Computed values

1. Ca2Ag7 (Cmcm), geometry optimized at the r²SCAN level, axis convention b < a < c: LAK + Boltzmann transport with a constant mean free path (remark: the same calculation in r2SCAN missed its lab check) ordinary weak-field Hall coefficient at 295 K (negative if electron-like) (field along a) 4.40 ×10⁻¹⁰ m³/C, ordinary weak-field Hall coefficient at 295 K (negative if electron-like) (field along b) 3.38 ×10⁻¹⁰ m³/C, ordinary weak-field Hall coefficient at 295 K (negative if electron-like) (field along c) 4.14 ×10⁻¹⁰ m³/C, ordinary weak-field Hall coefficient at 295 K (negative if electron-like) (averaged over directions) 3.97 ×10⁻¹⁰ m³/C
2. formation of surface-bound Al(CH3CH(CH2)CH3)F and CH3CH(CH2)CH3 species from adsorbed Al(CH3CH(CH2)CH3)2F on the (110) face of RhAl terminated by aluminum and rhodium: harmonic transition-state theory on rev-vdW-DF2 (remark: this method missed its lab check on barriers) log10 of the forward rate constant in s⁻¹ (200 °C) 8.6, log10 of the forward rate constant in s⁻¹ (300 °C) 9.4, log10 of the forward rate constant in s⁻¹ (400 °C) 9.9, log10 of the backward rate constant in s⁻¹ (300 °C, per site at unit coverages) 8.2, log10 of the reaction probability per collision from the gas (300 °C) 0.0
3. a-In-Zn-O (cation ratio In:Zn = 2:1), In atom (bonded to 6 O; 3.24 Å from the defect) at an O vacancy holding one H (charge +1; as H on metal; the missing O was bonded to 3 In; nearest metals In at 2.0 Å, In at 2.1 Å, In at 2.8 Å, In at 3.3 Å and In at 3.7 Å): r²SCAN (remark: not checked against measurements; a learned potential made the glass; without the cell's charged background, about 0.2 eV higher per unit of positive charge; with the core hole its sign may differ) initial-state In 1s binding-energy shift (relative to its element's mean in the defect-free film) 0.18 eV, initial-state In 1s binding-energy shift (relative to the same atom without the defect) 0.07 eV
4. H-terminated Si(100)-(2×1) (one H per dimer atom), C atom (in C7H10Ru; bonded to H, 2 C and Ru; one of 4 alike) of the adsorbed product of the step Si-H* + Ru(EtCp)(dmpd) → Si-Ru(EtCp)* + Hdmpd (dmpd = 2,4-dimethylpentadienyl), areal coverage of 0.85 per square nanometer: r2SCAN ΔSCF on r2SCAN+rVV10 geometries (remark: its lab check passed, but had no case like this; the product may have lower forms) core-level C 1s binding energy (from the vacuum level of the adsorbate-free surface, calibrated to one measured line) 289.72 eV
5. wurtzite AlN carrying Ti on the cation sublattice at 4.17% site occupancy and C on the anion sublattice at 4.17% site occupancy, no applied stress, one SQS realization with cell contents Al46Ti2C2N46: PBEsol (remark: the same calculation in r2SCAN+rVV10 missed its lab check) optical permittivity perpendicular to c 4.78, optical permittivity along c 5.18
6. Al0.67Sc0.33N (wurtzite), La content 4.17% of cation sites, σ = 0, monodomain, single SQS configuration, Al30Sc16La2N48: r2SCAN+rVV10 clamped-ion piezoelectric constant e33 -0.53 C/m², internal-strain part of the piezoelectric constant e33 3.01 C/m², clamped-ion elastic constant C33 355 GPa
7. 4H-SiC (P63mc), interstitial Ag, net spin 1 μB at charge 0 and 0 μB at charge -1, in a metastable form at charge -1: HSE06 (remark: one charge is never the lowest (negative U)) transition level above valence band (0/-1) 2.57 eV, transition level below conduction band (0/-1) 0.57 eV
8. bare monoclinic ZrO2(-111), ordered monolayer of the amine C4H11N (R-NH2 → RNH2*, R = butyl), 2.25 molecules per nm², 1 per cell: BEEF-vdW on rev-vdW-DF2 geometries (remark: not checked against measurements) reaction energy per molecule (from the uncoated surface and the gas, negative if favourable) -1.18 eV
9. beta-Si3N4 (P6_3/m), P-on-Si substitution (PSi): HSE06 (remark: this method missed its lab check) highest stable charge 1 e, lowest stable charge -3 e
10. thermal ALD of RhSi on Si-terminated MnP-type RhSi(011) (axes b < a < c) from RhCl3, then Si2H6, doses: 10 Pa for 2 s then 100 Pa for 10 s, with 5 s purges: a mean-field microkinetic model on optB88-vdW//rev-vdW-DF2 (worse than guessing on published processes) (remark: this model missed its lab check; growth from the precursor alone may be false; some by-products' volatility is assumed; saturation is unsure, as dense layers rebuild the surface; a dose's limit may be the assumed depth at some temperatures) lowest temperature of the ALD window (scanned from 50 to 400 °C) 125 °C, highest temperature of the ALD window (scanned from 50 to 400 °C) 175 °C
11. a-Rh2Si, melted and then quenched: PBEsol (remark: a learned potential made the glass) shortest distance from Si to the nearest Si 2.53 Å, shortest distance from Si to the nearest Rh 2.23 Å, shortest distance from Rh to the nearest Rh 2.50 Å
12. Ge(100)-(2×1), with one OH and one H on each dimer, and every OH on the same side of the row, C atom (in C3H9Si; bonded to 3 H and Si; one of 3 alike) of reacted SiMe3Cl (split into C3H9Si (on O) and Cl (with no bond to the surface)), coverage 0.78 per nm²: HSE06 ΔSCF on r2SCAN+rVV10 geometries (remark: its lab check passed, but had no case like this; other products may be lower) core-level C 1s binding energy (from the vacuum level of the adsorbate-free surface, calibrated to one measured line) 289.16 eV